DFT results

| Crystal | Symmetry | System | Method | Remark | Cell spin magnetic moment [μB] | Largest atomic spin magnetic moment [μB] |
|---|---|---|---|---|---|---|
| SrYAgSe3 | C2/m | neutral Se-on-Ag antisite, 36-atom cell | DD-RSH-CAM | doubtful: a hybrid seldom loses a moment, so this one has probably kept a false state from its start | 0.000 | 0.000 |
| Ra2TeF2 | I4/mmm | As substituting for Te, 1 in 5 | hybrid DFT (HSE06) | - | 1 | 0.709 |
| ordered Cd0.375Hg0.125Zn0.5Te | R3m | vanadium dopant on a Zn site (site 2 of 4), 1 out of 12 | BEEF-vdW | doubtful: the moment doesn't fit the electron count, so bands are partly filled on this k-mesh | 2.876 | 2.492 |
| Bi2OS2 | P4/nmm | C_{S} center (4-fold site), C doping level: 12.5% | DSH | doubtful | 2 | 1.475 |